r2SCAN ΔSCF gives the nearest metal to an H on metal at an O vacancy holding two H (charge 0) in amorphous In-Zn-O with In:Zn = 1:1 (remark: not checked against measurements; a learned potential made the glass; some sites aren't minima in HSE06; some sites include a lasting rearrangement of the glass) an In 3d XPS binding-energy shift from the element's average in the defect-free film (mean over 8 In-occupied sites) of -0.01 eV, a lower end of the range of In 3d binding-energy shifts ΔEb at 8 In sites (zero at the In mean of the film without defects) of -0.20 eV, a ΔBE(In 3d) relative to the In mean in the defect-free film (max of 8 In sites) of 0.18 eV, a 1σ spread of the In 3d core-level binding-energy shift over 8 sites where that atom is In of 0.13 eV, a Zn 2p XPS binding-energy shift from the element's average in the defect-free film (mean over 5 Zn-occupied sites) of 0.13 eV and a lower end of the range of Zn 2p binding-energy shifts ΔEb at 5 Zn sites (zero at the Zn mean of the film without defects) of -0.17 eV.

HSE06 ΔSCF on r2SCAN geometries predicts that the Zn-vacancy pair (Zn_Ga–V_N) in wurtzite GaN (charge 0, atom: Ga with 3 N at 1.95 to 1.96 Å, 1.9 Å from the defect) (remark: such values missed their lab check, which had only other elements) has a change in gallium 2p binding energy from its perfect-crystal value of 0.27 eV.

r²SCAN predicts that an O vacancy with added N near the interface of amorphous Al2O3 on amorphous InGaZn4O7 (6.4 Å into the amorphous InGaZn4O7 from interface 1) (remark: one site in one model; shallow levels aren't counted; the passivant doesn't stay bonded at the defect; a nearby site is lower; a lower state of another sort isn't counted; includes a wider rearrangement of the stack; a more oxidized form may be more stable) has a stable defect charge at EF − EV = 0, with EV that of a-InGaZn4O7 of 5 e.

r²SCAN gives cleavage along a (111) plane doped with Mn at Cu sites in Cu [Fm-3m] (Mn sheet density 18.09 nm⁻² (1 per primitive in-plane cell), no net charge, cleaved between atomic layers 2.06 Å apart, then relaxed with Mn on the surface) a work function φ (of the face with Mn) of 4.2 eV.

BEEF-vdW on rev-vdW-DF2 geometries predicts that an ordered monolayer of the phosphonic acid C12H24F3O3P (R-PO(OH)2 → RPO3H* + ½ H2, R = 12,12,12-trifluorododecyl) on clean Ir(111) single-crystal surface (1-molecule cell, 3.93 molecules/nm²) (remark: not checked against measurements) has a φ (uncoated substrate) of 5.71 eV.

rev-vdW-DF2 predicts that the reaction Mo(CH2CHCH2)Cp(CO)2* → Mo(CH2CHCH2)Cp(CO)* + CO* on Mo(321) has a d(Mo–C) at the transition state for the bond being cleaved of 3.07 angstrom, a ν‡ (magnitude of the imaginary frequency, fixed slab) of 139 cm^-1, a total net Bader charge of the adsorbed species in the TS geometry of -2.99 e and a zero-point energy correction to the forward activation energy of -0.02 eV.

HSE06 ΔSCF on r2SCAN+rVV10 geometries predicts that a C atom (in CH3; bonded to 3 H, and to O of the surface) of reacted AlMe2Cl (split into CH3AlCl (on Cu and O) and CH3O (with O from the slab, with no bond to the surface)) on clean (111)-oriented Cu2O surface (0.81 nm⁻² coverage) (remark: its lab check passed, but had no case like this; another termination may be more stable; the surface is metastable, as it has a lower form; other products may be lower; less sure, as electrons probably drifted into a level that the hole pulls down) has a BE(C 1s) relative to E_vac of the surface prior to adsorption (single-line experimental calibration) of 291.79 eV.

HSE06-D3(BJ)//r2SCAN+rVV10 predicts that the etch step (*O)SnF3 + H2O(g) → *OH + SnF3(OH)(g) (H2O breaking the last Sn-O back bond; once the site has reacted with 2 HF; Sn in place of the reacting Si atom; the site also has a dative bond to *OH) on (101)-oriented α-cristobalite SiO2 with 4.9 single surface silanol groups per square nanometer (A_cell = 1.63 nm²) (remark: not checked against measurements) has an adsorption energy ΔE_ads of the unreacted species (more negative = more strongly bound) of -0.94 eV and an energy of reaction for the most favourable site examined, with reactants and products at infinite separation of 1.13 eV.

HSE predicts that the Ga-H pair (Ga_As–H_i) in cubic GaAs (charge 0, spin 1/2, about Cs symmetry, nucleus: As with 4 Ga at 2.44 to 2.47 Å, 3.95 Å from the atom with the most spin, mean of 2 alike) (remark: the isotropic part lacks core polarization; in a test radical the isotropic part was over 25% off the all-electron value) has a ⁷⁵As principal hyperfine coupling constant of smallest magnitude of 18.0 MHz, a ⁷⁵As hyperfine principal component A2 (ordered by magnitude) of 18.6 MHz and an arsenic-75 hyperfine tensor eigenvalue with the largest absolute value of 59.2 MHz.

RPBE gives N diffusion along the coincidence interface of Mo(110) with N-terminated wurtzite AlN(000-1) (matched at 6:5 surface cells, rotated by 19.5°, AlN strained by 1.4% and -0.6%) (remark: the same calculation in r2SCAN missed its lab check; an idealized interface) an interstitial N migration energy along [-111] of 1.78 eV and an interstitial N migration energy along [1-12] of 1.84 eV.

r²SCAN gives an O atom (bonded to 1 Ga and 2 Zn; 3.21 Å from the defect) at interstitial H (charge -1; as H on metal; nearest metals Ga at 1.6 Å, In at 2.2 Å, Zn at 2.6 Å, Zn at 2.7 Å and Ga at 3.6 Å) in amorphous InGaZnO_x (In/Ga/Zn molar ratio 1/1/2) (remark: not checked against measurements; a learned potential made the glass; usually not the lowest form at this charge; includes a lasting rearrangement of the glass; without the cell's charged background, about 0.2 eV higher per unit of positive charge; with the core hole its sign may differ) an initial-state ΔBE(O 1s) vs. the O mean in the defect-free film of -0.33 eV and an O 1s BE shift (initial state only, same atom, defective minus pristine) of -0.18 eV.

r2SCAN+rVV10 predicts that F-terminated rutile GeO2(110) (terminal fluorine 5.6 nm⁻², bridging fluorine 5.6 nm⁻²) with HF then adsorbed at a coverage of 1.9 nm⁻² (1.07 nm² slab cell) (remark: from a provisional projection; sensitive to the slab's thickness) has a mean ICOHP for F-H pairs where the added F binds to 1 H of -9.32 eV and a mean fluorine–hydrogen bond order (ICOBI) for added fluorine bound to 1 H of 0.67.

PBEsol on r2SCAN+rVV10 geometries gives a free-standing (001) film of 6 cation layers cut from polar orthorhombic (Pca21) ZrO2 (polar axis c, with 1 × (O replaced by NH) on each face per 27 Å² cell, faces named by its polarization as cut) (remark: not checked against measurements; the film left that phase as it relaxed, and what it became depends on the search; rough, as the bare film leaves this phase) a ΔE_rxn of the bare slab with NH3, evolving H2O, per O exchanged for NH (negative if exothermic) of 1.096 eV.

r²SCAN predicts that an O vacancy holding one H (charge 0; as H on metal; the missing O was bonded to 3 Ga; nearest metals Ga at 1.9 Å, Ga at 2.2 Å, Ga at 2.3 Å, Ga at 3.0 Å and Ga at 3.5 Å) in amorphous Ga2O3 (remark: not checked against measurements; a learned potential made the glass; this form is never the stable one in HSE06) has an overall ESR hyperfine broadening from In, Ga and H nuclei (standard deviation σ) of 170.5 mT, a standard deviation σ of the entire In, Ga and H hyperfine pattern in ESR after removing the nucleus with the largest contribution of 8.5 mT and a spin-density participation ratio normalised to a cell of about 180 atoms of 0.019.

r2SCAN+rVV10 gives a surface O atom (bonded to H and 2 Zn; accepting an H bond from O; 0.2 Å above the adsorbate-free surface's top heavy atom) beside intact adsorbed ClF3 on hydroxylated wurtzite ZnO(0001) (5.6 bridging OH/nm²) (0.92 nm⁻² coverage) (remark: the slab has an unscreened polarization field; partly dissociated, with a bond stretched by over 18%; at best metastable, as a reacted form is lower; a bond of the surface opens) an oxygen–hydrogen bond length of 0.96 angstrom, a smallest bond length d(O–Zn) of 2.10 angstrom, a maximum bond distance r_max(O–Zn) of 2.13 angstrom and a H···A hydrogen-bond length (accepted from O) of 1.55 angstrom.

r2SCAN+rVV10 predicts that the etch step (*Ge)Ge(OH)3 + H2O(g) + NH3(g) → *GeH + Ge(OH)4(g) + NH3(g) (H2O breaking the last Ge-Ge back bond, with NH3 as the proton's relay; once the site has reacted with 2 H2O) on hydrogen-terminated germanium (111) with one Ge-H bond per top-layer atom (A_cell = 1.25 nm²) (remark: may include the relief of strain in an etched pit) has a Ge–H distance of the newly created bond at the product geometry of 1.53 angstrom.

LAK on r2SCAN geometries gives an O atom (bonded to 4 Zn; 2.88 Å from the defect) at an O vacancy with one H 2.4 Å away (charge -1; as H on metal; the missing O was bonded to 4 Zn; the metals nearest to the vacant site are Zn at 1.6 Å, Zn at 1.6 Å, Zn at 1.8 Å, Zn at 2.3 Å and Zn at 3.2 Å) in amorphous Ga-Zn oxide (Ga:Zn = 1:5) (remark: such values missed their lab check; a learned potential made the glass; the structure isn't a minimum in HSE06; it may ionize in a larger cell; metals trap two of the electrons, and in HSE06 such forms are almost never as stable as charge +1) a NQCC C_Q for ¹⁷O of -1.99 MHz.

r²SCAN predicts that the Bi-Pt pair (Bi_Si–Pt_Si) in diamond cubic Si [Fd-3m] (total spin moment of 1 μB in the 0 charge state and 0 μB in the -1 charge state, with a metastable structure in the -1 charge state) (remark: the spin is unsure; such values missed their lab check) has a 0 K emission peak width (FWHM) for capture of a VBM hole by the -1 charge state of 0.07 eV.

r²SCAN predicts that an O atom (bonded to 1 In and 2 Zn at 1.88 to 2.12 Å) in amorphous InGaZnO_x (In/Ga/Zn molar ratio 5/1/6) (defect-free, melt-quenched sample 6) (remark: such values missed their lab check; a learned potential made the glass) has a NQCC C_Q for ¹⁷O of 3.47 MHz and a quadrupolar asymmetry of 0.55.

DD-RSH-CAM predicts that a Ti substitutional on Al in ordered Ga0.875Al0.125As [F-43m] (atomically ordered alloy) has a nearest-neighbor Ti-As distance (charge state +1) of 2.46 angstrom, a titanium displacement from the lattice site in the +1 charge state of 0.06 angstrom, a nearest-neighbor Ti-As distance (charge state 0) of 2.52 angstrom, a titanium displacement from the lattice site in the 0 charge state of 0.06 angstrom, a nearest-neighbor Ti-As distance (charge state -1) of 2.54 angstrom and a titanium displacement from the lattice site in the -1 charge state of 0.01 angstrom.

r2SCAN molecular dynamics predicts that the Mo primary knock-on atom (PKA) in MoS2 (2H polytype, 6-fold S-coordinated, 150-atom supercell at 0 K, r2SCAN+rVV10 lattice constants, recoil along [-0.32 1 -0.68 -0.47], 16° from the nearest bond direction, impact parameter 0.7 Å to the S atom 2.3 Å ahead) has a peak displacement of the struck atom (6.91 eV recoil) of 0.81 angstrom, a peak displacement of the struck atom (9.95 eV recoil) of 1.04 angstrom, a peak displacement of the struck atom (14.3 eV recoil) of 2.25 angstrom, a peak displacement of the struck atom (17.2 eV recoil) of 2.93 angstrom, a peak displacement of the struck atom (20.6 eV recoil) of 3.89 angstrom and a peak displacement of the struck atom (22.6 eV recoil) of 3.97 angstrom.

DD-r2SCAN + one-dimensional multiphonon theory with HSE06 coupling gives a vacancy on the Y sublattice in cubic Y2O3 [Ia-3] (Y site with O coordination number 6 and average bond distance 2.28 Å, supercell moment 0 μB for charge -1, 1 μB for charge -2, metastable atomic arrangement for charge -1) (remark: one charge is never the lowest (negative U); a lower electronic state was found; one charge would lose its carrier to a band; the host also self-traps holes; other routes probably dominate; such values missed their lab check badly, and real capture can be far faster) a direct multiphonon-emission cross section for valence-band hole capture at room temperature, q = -2 of 6.1e-18 cm².

RPBE//rev-vdW-DF2 gives the reaction Ru(cymene)(chd)* + O* → Ru(cyclo[C(CH(CH3)2)CHCHC(CH2)CHCH])(chd)* + OH* on Ru(0001) precovered with 7.5 O per nm² (1.59 nm² cell, chd: 1,3-cyclohexadiene, cymene: p-cymene) (remark: it binds differently on the clean surface; the clean surface's cell may differ in width) a change in transition-state energy from the clean surface, with both energies relative to the gas of 0.34 eV.

r2SCAN+rVV10 predicts that the reaction NH3(g) → N(surface) + 3/2 H2(g) on (111) surface of CoSi2, terminated by a Si-Co-Si trilayer and initially bare, after adsorbing 0.9 N per square nanometre (1.10 nm² slab cell) (remark: not checked against measurements; a rebuilt layer, which a real surface needn't reach; r2SCAN+rVV10's magnetism here may be an artefact) has an avg. reaction energy, zero to current coverage of 1.00 eV.

GGA-PBEsol predicts that wurtzite ZnO alloyed with Na and Y at 8.33% and 8.33% of the cation sites, respectively (zero stress, single Zn40Na4Y4O48 SQS, homogeneous polarization switching via the nonpolar h-BN-like phase) (remark: not checked against measurements) has a ferroelectric switching barrier of 73.8 meV per formula unit, a ΔE between final and initial polarization states, E_final − E_initial, with dopants kept on their original sites of 3.1 meV per formula unit and a c-axis spontaneous polarization, half the polarization change on switching of 73.7 μC/cm².

GGA-PBEsol gives perovskite BaTiO3 with 4 Bi for Ba and 4 Sc for Ti in 8 formula units (one quasi-random cell, stress-free, space group Cc, pseudocubic axes a ≤ b ≤ c) (remark: not checked against measurements) a lattice constant a of 3.989 angstrom, a lattice parameter b of 3.989 angstrom, a cell parameter along the c axis of 4.203 angstrom, a cell volume divided by the number of formula units of 66.89 Å3, an average bond angle at anions shared by neighboring octahedra of 162.7 ° and a maximum deviation from 90° of the angles between lattice vectors of 0.5 °.

r2SCAN+rVV10//rev-vdW-DF2 predicts that the reaction Ta(CH2)(CH3)* → Ta(CH3)* + CH2* on N-terminated ε-TaN(10-11) (remark: this method puts whole depositions too far uphill) has a ΔrE for separately adsorbed species of 0.20 eV.

r2SCAN+rVV10 gives the reaction H2O → OH* + H* (dissociative adsorption) on bare Au(111) facet (in-plane supercell area 1.16 nm²) (remark: this method missed its lab check on barriers) a surface reaction barrier from the adsorbed reactant, E_act of 1.77 eV, a TS energy vs. separated reactants of 1.44 eV, an energy barrier of the reverse step of 0.19 eV and an overall activation energy, largest rise from any state to a later one of 1.77 eV.

r2SCAN-D4//ωB97X-D3(BJ) predicts that gaseous MoO2(NH2)(iPr-amd) (name: amido(N,N'-diisopropylacetamidinato)dioxomolybdenum) (remark: not checked against measurements) has an IP_vert of 7.65 eV, an ionization energy (adiabatic) of 7.41 eV, a vertical electron affinity (VEA) of 0.13 eV, an adiabatic electron affinity (AEA) of 0.88 eV and a negative-ion vertical detachment energy of 1.69 eV.

r2SCAN+rVV10 predicts that the etch step CH3F(g) → CH3 (on 3 Ti) + F (on 3 Ti) (CH3F breaking its C-F bond) on bare TiN(111) with Ti as the outermost layer (0.93 nm² slab cell) (remark: r2SCAN+rVV10's magnetism here may be an artefact) has a ZPE(TS) − ZPE(separated reactants) of -0.05 eV.

HSE06 on r2SCAN geometries gives an In atom (bonded to 4 O; to 5 O without the defect; 3.16 Å from the defect) at interstitial H (charge -1; as H on metal; nearest metals In at 1.9 Å, In at 2.7 Å, In at 2.9 Å, In at 3.1 Å and In at 3.2 Å) in amorphous In2O3 (remark: such values missed their lab check, which had only other elements; a learned potential made the glass; usually not the lowest form at this charge) a ¹¹⁵In quadrupolar coupling constant C_Q of -348 MHz.

optB86b-vdW on r2SCAN geometries gives vacancy-mediated migration of Ir in TaSi2 [P6222] (occupying the Si lattice site, associated with a missing Si atom) (remark: the same calculation in r2SCAN missed its lab check) an activation energy for diffusion with a frozen-in vacancy concentration of 0.63 eV.